{"compound": "AsP3O4F4", "space_group": "P1", "method": "rVV10", "frequency of the lowest Γ-point optical mode (negative values denote imaginary frequencies) [cm⁻¹]": 57.87}